With r2SCAN+rVV10, we obtain for monoclinic Tl<sub>3</sub>Mn<sub>2</sub>PuSe<sub>6</sub> (C2/m, monoclinic) a modulus of the Mn atomic spin moment with SO coupling of 4.16 μB, a modulus of the Pu atomic spin moment with SO coupling of 4.21 μB and a total spin magnetization with SOC of 12.87 μB per formula unit. With DFT (r2SCAN), we obtain for Sr2TmSbO6 (P21/c) a 44 component of the elastic stiffness tensor in Voigt notation of 84.5 GPa, a 55 component of the elastic stiffness tensor in Voigt notation of 78.2 GPa, a 66 component of the elastic stiffness tensor in Voigt notation of 93.9 GPa, a 15 component of the elastic stiffness tensor in Voigt notation of -1.1 GPa, a 25 component of the elastic stiffness tensor in Voigt notation of 4.0 GPa and a 35 component of the elastic stiffness tensor in Voigt notation of -4.6 GPa. Calculations on monoclinic Sb<sub>3</sub>O<sub>6</sub>TeCl (Cm, monoclinic) with r2SCAN+rVV10 yield an E_above_hull of 78 meV/atom, an E<sub>coh</sub> of 3.97 eV/atom, a theoretical density of 4.21 g/cm³ and a formation enthalpy with spin-orbit coupling of -1.291 eV/atom. With DFT (r2SCAN), we obtain for HgCd5O6 (C2/m) a (ρλ)_max (worst transport axis) of 467 ×10⁻¹⁶ Ω m². With DFT (r2SCAN), we obtain for tetragonal ScNi<sub>2</sub>Si<sub>2</sub> (P4/nmm, tetragonal) a plasma frequency of 4.88 eV, a root-mean-square Fermi velocity of 4.96 ×10⁵ m/s, a resistivity–mean free path product (ρλ) of 10.7 ×10⁻¹⁶ Ω m², a min. plasma freq. of 4.17 eV, a max. plasma freq. of 5.19 eV and a product of resistivity and electron mean free path along the most favourable axis of 9.20 ×10⁻¹⁶ Ω m². With DFT (r2SCAN), we obtain for cubic Rb<sub>2</sub>LiGdF<sub>6</sub> (Fm-3m, cubic) a mean atoms-in-molecules (AIM) basin volume for Rb of 24.0 Å3, a mean atoms-in-molecules (AIM) basin volume for Li of 3.2 Å3, a mean atoms-in-molecules (AIM) basin volume for Gd of 14.1 Å3 and a mean atoms-in-molecules (AIM) basin volume for F of 15.6 Å3. Calculations on tetragonal tantalum oxyphosphate with DFT (r2SCAN) yield a tantalum 5d occupation number per atom of 2.4, a centroid of the occupied Ta 5d PDOS (E<sub>VBM</sub> = 0) of -3.84 eV, a phosphorus 3p occupation number per atom of 1.0, a centroid of the occupied P 3p PDOS (E<sub>VBM</sub> = 0) of -5.61 eV, an oxygen 2p occupation number per atom of 5.0 and a centroid of the occupied O 2p PDOS (E<sub>VBM</sub> = 0) of -2.86 eV. With GW (G₀W₀@r2SCAN), we obtain for cubic PbZrO3 (Pm-3m) a calculated VBM–CBM gap of 3.60 eV. Calculations on orthorhombic Zr<sub>2</sub>CuAl<sub>4</sub> (Cmcm, orthorhombic) with DFT (r2SCAN) yield a bulk modulus K of 120 GPa. Calculations on hexagonal GaTi<sub>4</sub>N<sub>2</sub>S (P-6m2, hexagonal) with DFT (r2SCAN) yield a g(E<sub>F</sub>) of 0.52 per eV per atom. With DFT (r2SCAN), we obtain for Zr3Pt5 (P4/mmm) an optical absorption per unit volume of a small spherical particle in water between 400 and 700 nm of 9.0 μm²/μm³ and an optical absorption per unit volume of a small spherical particle in water between 700 and 1350 nm of 7.9 μm²/μm³. With DFT (r2SCAN), we obtain for BaCu2SnS4 (C2) an absolute value of the nuclear quadrupole coupling constant of copper of 50.6 MHz, a highest Cu NQR frequency of 26.3 MHz, a Sn-site V<sub>zz</sub> of 4.10 ×10²¹ V/m² and an asymmetry parameter η of the Sn EFG tensor of 0.18. Calculations on monoclinic C<sub>6</sub>H<sub>16</sub>I<sub>2</sub>N<sub>2</sub>Pd (C2/c, monoclinic) with r2SCAN+rVV10 yield a splitting of the top two valence bands of 0.01 eV. With r2SCAN+rVV10, we obtain for triclinic C<sub>8</sub>H<sub>14</sub>CaN<sub>4</sub>O<sub>8</sub>S<sub>2</sub> (P-1, triclinic) an E<sub>f</sub> of -0.77 eV/atom. With DFT (r2SCAN), we obtain for monoclinic Rb<sub>4</sub>OsO<sub>4</sub> (C2/m, monoclinic) a volume per atom of 21.5 A^3/atom. Calculations on Sc(SeO3)Br (Pnma) with r2SCAN with spin–orbit coupling yield a SOC-induced valence-band spin splitting of 0.00 meV, a valence-band spin-splitting coefficient α of 0.00 eV Å, a spin splitting of the conduction band of 0.00 meV and a CB spin-splitting coefficient α of 0.00 eV Å. Calculations on monoclinic AsS<sub>2</sub> (P2<sub>1</sub>, monoclinic) with DFT (r2SCAN) yield a r2SCAN band gap before spin-orbit correction of 1.45 eV. Calculations on Mg3In2 (R-3m) with DFT (r2SCAN) yield an optical absorption per unit volume of a small spherical particle in water between 400 and 700 nm of 6.1 μm²/μm³ and an optical absorption per unit volume of a small spherical particle in water between 700 and 1350 nm of 1.6 μm²/μm³. Calculations on Ni2BiAs (Pbcm) with DFT (r2SCAN) yield an average Bader charge of Ni of 0.01 e, an average Bader charge of Bi of 0.24 e and an average Bader charge of As of -0.25 e. Calculations on orthorhombic nickel molybdate (Cmcm, orthorhombic) with r2SCAN+U yield a K/G of 1.64, a longitudinal sound velocity of 5.34 km/s, a transverse sound velocity of 3.10 km/s, an average elastic wave velocity v<sub>m</sub> of 3.44 km/s, a Debye characteristic temperature of 439 K and a minimum lattice contribution to the thermal conductivity of 1.2 W/m-K. With r2SCAN+rVV10, we obtain for triclinic C<sub>14</sub>H<sub>8</sub>Cl<sub>2</sub> (P-1, triclinic) a splitting of the top two valence bands of 0.02 eV. Calculations on orthorhombic Ca<sub>2</sub>Cu (Pnma, orthorhombic) with r2SCAN+rVV10 yield a mean atoms-in-molecules (AIM) basin volume for Ca of 23.3 Å3 and a mean atoms-in-molecules (AIM) basin volume for Cu of 38.2 Å3. With r2SCAN+rVV10, we obtain for Cs2Rb2CdSb2 (R-3m) a m* of holes parallel to the (001) plane of 1.7 m₀ and a hole effective mass along the c axis of 1.4 m₀. With DFT (r2SCAN), we obtain for Ba5Mg4Au4 (I4/m) (remark: metallic, and in good metals electrons carry most of the heat) a K/G of 3.01, a longitudinal sound velocity of 2.68 km/s, a transverse sound velocity of 1.28 km/s, an average elastic wave velocity v<sub>m</sub> of 1.44 km/s, a Debye characteristic temperature of 137 K and a minimum lattice contribution to the thermal conductivity of 0.30 W/m-K.